Computed values

According to r2SCAN+D3, a-Se$_{34.2}$S$_{26.8}$Sb$_{23}$Si$_{9}$Ge$_{7}$ (remark: a learned potential made the glass) has a formation energy of -0.294 eV/atom. According to r2SCAN meta-GGA, amorphous Si54Sr29Ta17 oxynitride with 35% N (remark: a learned potential made the glass) has a formation energy of -2.339 eV/atom. At the r2SCAN meta-GGA level, amorphous Si50Ta39Sc11 oxide (remark: a learned potential made the glass) shows a formation energy of -3.005 eV/atom. At the r2SCAN+D3 level, a-Te$_{57}$Ge$_{29}$Ga$_{14}$ (remark: a learned potential made the glass) shows a formation energy of -0.054 eV/atom. According to r2SCAN+D3, a-Se$_{61}$Ge$_{21}$Sb$_{18}$ (remark: a learned potential made the glass) has a formation energy of -0.185 eV/atom. At the r2SCAN meta-GGA level, a-SiO$_{2}$-MgO-Al$_{2}$O$_{3}$ (20.9 mol% MgO and 4.7 mol% Al$_{2}$O$_{3}$, balance SiO$_{2}$) (remark: a learned potential made the glass) shows a formation energy of -2.922 eV/atom. At the r2SCAN meta-GGA level, a-Si$_{0.92}$Mg$_{0.08}$O$_{1.37}$N$_{0.36}$ (remark: a learned potential made the glass) shows a formation energy of -2.446 eV/atom. According to r2SCAN meta-GGA, a-Al$_{0.5}$Si$_{0.5}$O$_{1.27}$N$_{0.32}$ (remark: a learned potential made the glass) has a formation energy of -2.580 eV/atom. According to r2SCAN meta-GGA, amorphous Sc$_{2}$O$_{3}$-doped SiO$_{2}$ (9.9 mol% Sc$_{2}$O$_{3}$) (remark: a learned potential made the glass) has a formation energy of -3.022 eV/atom. According to r2SCAN+D3, amorphous Sb23Ge14Se63 (remark: a learned potential made the glass) has a formation energy of -0.199 eV/atom. According to r2SCAN meta-GGA, a-Al$_{2}$O$_{3}$-SiO$_{2}$-La$_{2}$O$_{3}$ (37.4 mol% SiO$_{2}$ and 9.8 mol% La$_{2}$O$_{3}$, balance Al$_{2}$O$_{3}$) (remark: a learned potential made the glass) has a formation energy of -3.163 eV/atom. At the r2SCAN+D3 level, a-As$_{52}$Se$_{48}$ (remark: a learned potential made the glass) shows a formation energy of 0.001 eV/atom. At the r2SCAN+D3 level, a-Se$_{39.2}$Ge$_{34}$Te$_{16.8}$Si$_{10}$ (remark: a learned potential made the glass) shows a formation energy of -0.141 eV/atom. At the r2SCAN meta-GGA level, a-SiO$_{2}$-SrO (29 mol% SrO, balance SiO$_{2}$) (remark: a learned potential made the glass) shows a formation energy of -3.044 eV/atom. According to r2SCAN+D3, a-Se$_{47.2}$Te$_{27.8}$Sb$_{13}$Ga$_{12}$ (remark: a learned potential made the glass) has a formation energy of -0.194 eV/atom. According to r2SCAN+D3, a-S$_{29.9}$Sb$_{25}$Te$_{19.1}$As$_{14}$Ge$_{12}$ (remark: a learned potential made the glass) has a formation energy of -0.078 eV/atom. According to r2SCAN meta-GGA, amorphous Al$_{2}$O$_{3}$/TiO$_{2}$-doped SiO$_{2}$ (17 mol% Al$_{2}$O$_{3}$ and 7 mol% TiO$_{2}$) (remark: a learned potential made the glass) has a formation energy of -2.965 eV/atom. According to r2SCAN meta-GGA, amorphous Si62La30Ta8 oxide (remark: a learned potential made the glass) has a formation energy of -3.173 eV/atom. According to r2SCAN meta-GGA, amorphous La$_{2}$O$_{3}$-doped SiO$_{2}$ (4.2 mol% La$_{2}$O$_{3}$) (remark: a learned potential made the glass) has a formation energy of -2.967 eV/atom. At the r2SCAN meta-GGA level, amorphous Y$_{2}$O$_{3}$/Al$_{2}$O$_{3}$-doped SiO$_{2}$ (15.7 mol% Y$_{2}$O$_{3}$ and 4.8 mol% Al$_{2}$O$_{3}$) (remark: a learned potential made the glass) shows a formation energy of -3.148 eV/atom. At the r2SCAN+D3 level, a-Se$_{36.4}$Te$_{28.6}$Sb$_{24}$Si$_{11}$ (remark: a learned potential made the glass) shows a formation energy of -0.159 eV/atom. At the r2SCAN+D3 level, a-Te$_{62}$Ge$_{29}$Si$_{9}$ (remark: a learned potential made the glass) shows a formation energy of 0.039 eV/atom. At the r2SCAN+D3 level, a-Te$_{57}$Sb$_{23}$Ge$_{10}$Si$_{10}$ (remark: a learned potential made the glass) shows a formation energy of 0.018 eV/atom. According to r2SCAN meta-GGA, a-SiO$_{2}$-SrO-TiO$_{2}$ (39 mol% SrO and 8 mol% TiO$_{2}$, balance SiO$_{2}$) (remark: a learned potential made the glass) has a formation energy of -3.123 eV/atom. At the r2SCAN meta-GGA level, a-SrO-SiO$_{2}$-Al$_{2}$O$_{3}$ (42.7 mol% SiO$_{2}$ and 12.4 mol% Al$_{2}$O$_{3}$, balance SrO) (remark: a learned potential made the glass) shows a formation energy of -3.163 eV/atom. According to r2SCAN meta-GGA, a-Al$_{2}$O$_{3}$-SiO$_{2}$-Ta$_{2}$O$_{5}$ (26.5 mol% Al$_{2}$O$_{3}$ and 20.6 mol% Ta$_{2}$O$_{5}$, balance SiO$_{2}$) (remark: a learned potential made the glass) has a formation energy of -2.975 eV/atom. According to r2SCAN meta-GGA, amorphous MgO-doped SiO$_{2}$ (7 mol% MgO) (remark: a learned potential made the glass) has a formation energy of -2.902 eV/atom. At the r2SCAN meta-GGA level, a-Si$_{0.4}$La$_{0.33}$Sc$_{0.27}$O$_{1.19}$N$_{0.34}$ (remark: a learned potential made the glass) shows a formation energy of -2.976 eV/atom. At the r2SCAN meta-GGA level, a-Si$_{0.59}$Al$_{0.29}$Y$_{0.07}$Ti$_{0.05}$O$_{1.15}$N$_{0.45}$ (remark: a learned potential made the glass) shows a formation energy of -2.456 eV/atom. According to r2SCAN meta-GGA, a-Al$_{2}$O$_{3}$-SiO$_{2}$-La$_{2}$O$_{3}$ (32.2 mol% Al$_{2}$O$_{3}$ and 4.8 mol% La$_{2}$O$_{3}$, balance SiO$_{2}$) (remark: a learned potential made the glass) has a formation energy of -3.054 eV/atom. According to r2SCAN meta-GGA, a-Al$_{0.52}$Si$_{0.48}$O$_{1.42}$N$_{0.21}$ (remark: a learned potential made the glass) has a formation energy of -2.719 eV/atom. According to r2SCAN+D3, amorphous As23Ge14Te51Se12 (remark: a learned potential made the glass) has a formation energy of 0.051 eV/atom.